Computed values

Q: What does DFT-PBEsol give for (Be, Sn)-codoped w-GaN with Be on 25% and Sn on 25% of cation sites (fully relaxed, single Ga₂₄Be₁₂Sn₁₂N₄₈ SQS) (remark: not checked against measurements)?
A: The static permittivity perpendicular to c (at fixed strain) is 12.49 and the static permittivity along c (at fixed strain) is 13.62.

Task: estimate the DFT-r2SCAN result for wurtzite AlN with compensating vacancies on 2.08% of the cation sites and compensating vacancies on 2.08% of the N sites (stress-free, Al47N47 cell).
Answer: static permittivity perpendicular to c (at fixed strain) 7.83 and static permittivity along c (at fixed strain) 10.06